DFT results

compound, symmetry, system, method, workfunction [eV]
NbSe5, C2/m, (10-1)-oriented surface, rev-vdW-DF2, 5.09
Ti2Pt3, Cmcm, (001)-oriented surface, r2SCAN meta-GGA, 4.55